First-principles data

Formula	Symmetry	System	Theory	Remark	Result
WMoS$_2$Se$_2$	Pm	-	PBE+D3(BJ)	-	m$_h$* (harmonic average over directions) 0.792 m0
HfPtS$_4$	P2/m	-	r²SCAN+D3(BJ)	-	m$_h$* (harmonic average over directions) 0.666 m0
sodium monosulfide	P6$_3$/mmc	at 8 GPa	WC	-	m$_h$* (harmonic average over directions) 0.541 m0
In$_4$Al$_2$P$_5$Sb	Pm	-1.5% uniaxial strain along [001]	PBE+D3(BJ)	-	m$_h$* (harmonic average over directions) 0.183 m0; energy difference ΔE with respect to the unstrained lattice 1.857 meV/atom; uniaxial stress (tension positive) -1.605 GPa
TaVO$_5$	P2$_1$/m	+0.5% uniaxial strain along [100]	DFT (PBEsol)	-	m$_h$* (harmonic average over directions) 2.467 m0; energy difference ΔE with respect to the unstrained lattice 0.152 meV/atom; uniaxial stress (tension positive) 0.965 GPa
SrMgO$_2$	Pnma	-	DFT (PBE)	doubtful	m$_h$* (harmonic average over directions) 1.189 m0
Li$_4$ZnCd$_3$As$_4$	P-43m	at 6 GPa	DFT (PBE)	-	m$_h$* (harmonic average over directions) 0.095 m0
SnSiO4	P21	at 6 GPa	RPBE+D3	-	m$_h$* (harmonic average over directions) 2.155 m0